Crystal & Case & Theory & Remark & Valence-band-edge shift from the wurtzite phase, referenced to the anions [eV] & Conduction band edge position relative to the wurtzite conduction band edge, aligned at the anions [eV] \\
\hline
rock-salt Al$_{0.83}$Sc$_{0.17}$N doped with 8.33 at.% In (cation basis) & stress-free, one quasi-random Al36Sc8In4N48 cell & HSE06 on r2SCAN+rVV10 geometries & not checked against measurements & 0.86 & -0.08 \\
zb-GaN:Zn,Zr with Zn on 12.5% and Zr on 12.5% of cation sites & stress-free, one quasi-random Ga36Zn6Zr6N48 cell & HSE06 on r2SCAN+rVV10 geometries & not checked against measurements & -0.23 & -0.11 \\
rock-salt GaN doped with 33.3 at.% Sc (cation basis) & stress-free, one quasi-random Ga32Sc16N48 cell & HSE06 on r2SCAN+rVV10 geometries & not checked against measurements & 0.60 & 0.05 \\
layered hexagonal (held flat) Al0.83Sc0.17N with Gd on 8.33% of the cation sites & stress-free, one quasi-random Al36Sc8Gd4N48 cell & HSE06 on r2SCAN+rVV10 geometries & not checked against measurements; 4f levels left out & 1.20 & -0.50 \\
In-substituted Ga$_{0.75}$Sc$_{0.25}$N in the zinc blende structure, with an In cation site fraction of 4.17% & stress-free, one quasi-random Ga34Sc12In2N48 cell & HSE06 on r2SCAN+rVV10 geometries & not checked against measurements & -0.15 & -0.18 \\
In-substituted Al$_{0.83}$Sc$_{0.17}$N in the zinc blende structure, with an In cation site fraction of 2.08% & stress-free, one quasi-random Al39Sc8InN48 cell & HSE06 on r2SCAN+rVV10 geometries & not checked against measurements & -0.13 & -0.94 \\
Y-substituted Al$_{0.67}$Sc$_{0.33}$N in the zinc blende structure, with an Y cation site fraction of 4.17% & stress-free, one quasi-random Al30Sc16Y2N48 cell & HSE06 on r2SCAN+rVV10 geometries & not checked against measurements & -0.01 & -0.67 \\
h-BN-like Zn$_{0.67}$Mg$_{0.33}$O with 8.33% Be substitution on the cation sublattice, layers constrained to be planar & stress-free, one quasi-random Zn28Mg16Be4O48 cell & HSE06 on r2SCAN+rVV10 geometries & not checked against measurements & 0.19 & 0.09 \\
rock-salt Al$_{0.75}$Sc$_{0.25}$N doped with 8.33 at.% Lu (cation basis) & stress-free, one quasi-random Al32Sc12Lu4N48 cell & HSE06 on r2SCAN+rVV10 geometries & not checked against measurements & 1.20 & -1.09 \\
zinc blende GaN with Mg on 4.17% of the cation sites and Nb on 2.08% of the cation sites & stress-free, one quasi-random Ga45Mg2NbN48 cell & HSE06 on r2SCAN+rVV10 geometries & not checked against measurements & 0.24 & -0.21 \\
zb-AlN:Mg,Si with Mg on 4.17% and Si on 4.17% of cation sites & stress-free, one quasi-random Al44Mg2Si2N48 cell & HSE06 on r2SCAN+rVV10 geometries & not checked against measurements & 0.57 & -1.23 \\
h-BN-like Ga$_{0.75}$Sc$_{0.25}$N with 16.7% In substitution on the cation sublattice, layers constrained to be planar & stress-free, one quasi-random Ga28Sc12In8N48 cell & HSE06 on r2SCAN+rVV10 geometries & not checked against measurements & 0.66 & 0.00 \\
h-BN-like Zn$_{0.67}$Mg$_{0.33}$O with 16.7% Be substitution on the cation sublattice, layers constrained to be planar & stress-free, one quasi-random Zn24Mg16Be8O48 cell & HSE06 on r2SCAN+rVV10 geometries & not checked against measurements & 0.25 & 0.05 \\
zinc blende Al0.83Sc0.17N with In on 12.5% of the cation sites & stress-free, one quasi-random Al34Sc8In6N48 cell & HSE06 on r2SCAN+rVV10 geometries & not checked against measurements & -0.11 & -0.25 \\
AlN, layered hexagonal, buckling suppressed by constraint, Si dopant on 6.25% and compensating V$_{cation}$ on 2.08% of cation sites & stress-free, one quasi-random Al44Si3N48 cell & HSE06 on r2SCAN+rVV10 geometries & not checked against measurements & -0.25 & 0.26 \\
AlN, layered hexagonal, buckling suppressed by constraint, Ge dopant on 6.25% and compensating V$_{cation}$ on 2.08% of cation sites & stress-free, one quasi-random Al44Ge3N48 cell & HSE06 on r2SCAN+rVV10 geometries & not checked against measurements & -0.13 & 0.13 \\
Lu-substituted GaN in the zinc blende structure, with a Lu cation site fraction of 25% & stress-free, one quasi-random Ga36Lu12N48 cell & HSE06 on r2SCAN+rVV10 geometries & not checked against measurements & -0.12 & -0.17 \\
zinc blende Al0.67Sc0.33N with Zn on 18.8% of the cation sites and compensating vacancies on 6.25% of the N sites & stress-free, one quasi-random Al23Sc16Zn9N45 cell & HSE06 on r2SCAN+rVV10 geometries & not checked against measurements & -0.12 & -0.10 \\
h-BN-like ZnO with 8.33% Sr substitution on the cation sublattice, layers constrained to be planar & stress-free, one quasi-random Zn44Sr4O48 cell & HSE06 on r2SCAN+rVV10 geometries & not checked against measurements & -0.05 & 0.04 \\